An O atom (bonded to 1 In and 2 Ga; 2.82 Å from the defect) at interstitial H (charge +1; as a hydroxyl; nearest metals Ga at 2.3 Å, Zn at 2.4 Å, Ga at 2.7 Å, Zn at 2.9 Å and Ga at 3.6 Å) in a-InGaZnO (In:Ga:Zn = 1:1:2) was studied in HSE06 on r2SCAN geometries (remark: such values missed their lab check; a learned potential made the glass), where its ¹⁷O quadrupole coupling constant (C_Q) equals 5.09 MHz. Within r²SCAN, an O atom (bonded to 2 In and 2 Zn; 3.97 Å from the defect) at interstitial H (charge +1; as a hydroxyl; nearest metals Zn at 2.3 Å, Zn at 2.3 Å, Zn at 2.5 Å, In at 2.6 Å and Ga at 2.9 Å) in am-InGaZnO4 (remark: such values missed their lab check; a learned potential made the glass) is found to have a ¹⁷O quadrupole coupling constant (C_Q) of 3.04 MHz and an asymmetry ηQ of the quadrupole coupling tensor of 0.77. An O atom (bonded to 4 In; 2.61 Å from the defect) at an O vacancy holding two H (charge 0; as two H on metals; the missing O was bonded to 3 In and 1 Zn; nearest metals In at 2.1 Å, In at 2.2 Å, Zn at 2.3 Å, In at 3.1 Å and In at 3.2 Å) in a-InGaZnO (In:Ga:Zn = 10:1:1) was studied in LAK on r2SCAN geometries (remark: such values missed their lab check; a learned potential made the glass), where its ¹⁷O quadrupole coupling constant (C_Q) equals -2.73 MHz. Within r2SCAN with semicore states, an O atom (bonded to 1 In and 2 Zn at 1.87 to 2.05 Å) in amorphous In-Ga-Zn oxide (In:Ga:Zn = 2:1:1) (defect-free, quenched sample 6) (remark: such values missed their lab check; a learned potential made the glass) is found to have a ¹⁷O quadrupole coupling constant (C_Q) of 4.88 MHz. Within r²SCAN, an O atom (bonded to 1 In and 2 Zn; to 1 In and 3 Zn without the defect; 3.76 Å from the defect) at interstitial H (charge -1; as H on metal; nearest metals Zn at 1.6 Å, Zn at 1.8 Å, Zn at 2.3 Å, Zn at 3.1 Å and In at 3.3 Å) in In-Zn-O in the amorphous phase (In:Zn at. ratio 1:2) (remark: such values missed their lab check; a learned potential made the glass; usually not the lowest form at this charge; includes a lasting rearrangement of the glass) is found to have a ¹⁷O quadrupole coupling constant (C_Q) of 5.50 MHz and an asymmetry ηQ of the quadrupole coupling tensor of 0.23. Within LAK on r2SCAN geometries, an O atom (bonded to 3 In and 1 Zn; 3.91 Å from the defect) at interstitial H (charge +1; as a hydroxyl; nearest metals Zn at 2.4 Å, In at 2.5 Å, Zn at 2.6 Å, In at 2.7 Å and Zn at 2.7 Å) in In-Zn-O in the amorphous phase (In:Zn at. ratio 1:1) (remark: such values missed their lab check; a learned potential made the glass; includes a lasting rearrangement of the glass) is found to have a ¹⁷O quadrupole coupling constant (C_Q) of -1.95 MHz. Within r²SCAN, an O atom (bonded to 3 In; 1.58 Å from the defect) at interstitial H (charge +1; as a hydroxyl; nearest metals Ga at 2.4 Å, In at 2.6 Å, In at 2.9 Å, In at 2.9 Å and In at 3.1 Å) in a-InGaZnO (In:Ga:Zn = 3:2:1) (remark: such values missed their lab check; a learned potential made the glass; includes a lasting rearrangement of the glass) is found to have a ¹⁷O quadrupole coupling constant (C_Q) of 2.76 MHz and an asymmetry ηQ of the quadrupole coupling tensor of 0.03. Within r²SCAN, an O atom (bonded to 1 In and 3 Zn; 3.49 Å from the defect) (the lower in coupling of 2 such) at an O vacancy holding one H (charge -1; as H on metal; the missing O was bonded to 2 In and 2 Zn; nearest metals Zn at 1.8 Å, In at 2.0 Å, Zn at 2.3 Å, In at 2.7 Å and In at 3.7 Å) in a-InGaZnO (In:Ga:Zn = 5:1:6) (remark: such values missed their lab check; a learned potential made the glass; it may ionize in a larger cell; metals trap two of the electrons, and in HSE06 such forms are almost never as stable as charge +1) is found to have a ¹⁷O quadrupole coupling constant (C_Q) of 1.41 MHz and an asymmetry ηQ of the quadrupole coupling tensor of 0.48.